DFT results

Al6P3As2Sb (space group C2)
functional: GLLB-SC
hole conductivity effective mass (directional harmonic mean): 0.332 m0

cubic lanthanum disilicide (space group P4$_1$32)
functional: revTPSS
average DOS within approximately ±0.4 eV of the Fermi level: 0.665 states/eV per atom